Computed values

| Compound | Case | Theory | Remark | ΔETS relative to the clean surface (gas-phase reference for both) [eV] |
|---|---|---|---|---|
| N2O* → N2* + O* on Rh(111) with 1.3 hfac ligands per nm² preadsorbed | 1.57 nm² cell, hfac: hexafluoroacetylacetonate | optB88-vdW//rev-vdW-DF2 | the same calculation in rev-vdW-DF2 missed its lab check on clean surfaces' barriers; the clean surface's cell may differ in width | -0.03 |
| reaction CH3OH* → CH3* + OH* on Ir(111) precovered with 1.9 hfac per nm² | 1.61 nm² cell, hfac: hexafluoroacetylacetonate | r²SCAN+rVV10//rev-vdW-DF2 | the same calculation in rev-vdW-DF2 missed its lab check on clean surfaces' barriers; the clean surface's cell may differ in width | -0.37 |
| the reaction SiH4* → SiH3* + H* on Si-terminated TaSi2(10-12) precovered with 7.9 CH3 per nm² | 1.53 nm² cell | rev-vdW-DF2 | this method missed its lab check on clean surfaces' barriers; the layer has a lower arrangement that the search missed; the surface itself rearranges; the layer rearranges into a higher form than its reference, and a lower one may exist | 0.16 |
| decomposition of SiH3Cl* to SiH3* + Cl* over Ni/Si-terminated NiSi(111) in the presence of coadsorbed CH2CHCH2 (1.7 nm⁻²) | 1.16 nm² cell | r²SCAN+rVV10//rev-vdW-DF2 | the same calculation in rev-vdW-DF2 missed its lab check on clean surfaces' barriers; the clean surface was searched harder than the layer; it binds differently on the clean surface | -0.51 |
| the reaction CH3CH2I* → CH3CHI* + H* on Mo(110) precovered with 10.7 F per nm² | 1.12 nm² cell | RPBE//rev-vdW-DF2 | the layer has a lower arrangement that the search missed; the layer rearranges into a higher form than its reference, and a lower one may exist; the clean surface's value is doubtful | 1.42 |
| the reaction SiHCl3* → SiHCl2* + Cl* on Si-terminated IrSi(011) (axes b < a < c) precovered with 2.5 CH2CHCH2 per nm² | 1.57 nm² cell | RPBE//rev-vdW-DF2 | the barrier may be too high, as the path starts above the reactants' lowest state; the layer rearranges into a higher form than its reference, and a lower one may exist; the clean surface's value is doubtful; the saddle is mainly another motion than the bond's breaking; further bonds break past the saddle | 1.09 |
| reaction SiH3Cl* → SiH2Cl* + H* on Si-terminated PtSi(011) (axes b < a < c) precovered with 3.8 CH3 per nm² | 1.58 nm² cell | optB88-vdW//rev-vdW-DF2 | the same calculation in rev-vdW-DF2 missed its lab check on clean surfaces' barriers; it binds differently on the clean surface | -0.15 |
| the reaction H2O* → OH* + H* on Ru(10-15) precovered with 1.2 dmbd per nm² | 1.69 nm² cell, dmbd: 2,3-dimethylbutadiene | rev-vdW-DF2 | this method missed its lab check on clean surfaces' barriers; the clean surface's cell may differ in width | 0.00 |
| elementary step CH2N* → HCN* + H* on the Si-terminated (110) surface of Mo3Si at a preadsorbed Si coverage of 17.7 nm⁻² | 1.35 nm² cell | rev-vdW-DF2 | this method missed its lab check on clean surfaces' barriers; the surface itself rearranges; the search may have missed a lower arrangement of the layer | 0.27 |
| reaction Co(iPr-amd)2* → Co(CH3CH(CH3)NC(CH3)NC(CH3)CH3)(iPr-amd)* + H* on Co/Si-terminated CoSi(100) precovered with 2.6 CH3 per nm² | 1.56 nm² cell, iPr-amd: N,N'-diisopropylacetamidinate | r²SCAN+rVV10//rev-vdW-DF2 | the same calculation in rev-vdW-DF2 missed its lab check on clean surfaces' barriers; the barrier may be far too high, as the path may not begin at the reactant's lowest pose; the energy of spin polarization is rev-vdW-DF2's; the slab's lower magnetic state isn't used; may be bound too weakly, as this method favours another spin; it binds differently on the clean surface | 1.56 |
| SiHCl3(ads) → SiHCl2(ads) + Cl(ads) on MoSi2(112) (tetragonal, Si termination, Br precoverage 6.5 nm⁻²) | 1.24 nm² cell | r²SCAN+rVV10//rev-vdW-DF2 | the same calculation in rev-vdW-DF2 missed its lab check on clean surfaces' barriers; the layer has a lower arrangement that the search missed; the barrier may be too high, as the path starts above the reactants' lowest state; the surface itself rearranges; counts from the reactant's rearranged layer; the top may be too high, as its layer is in a higher form than the reactant's; it binds differently on the clean surface | 1.71 |
| reaction AlH3(N(CH3)3)* → AlH3* + N(CH3)3* on Al/Co-terminated CoAl(110) precovered with 3.3 CH2CHCH2 per nm² | 0.91 nm² cell | RPBE//rev-vdW-DF2 | the clean surface was searched harder than the layer; only an estimate, as no saddle converged; the top lies below the separated reactants or products | 0.52 |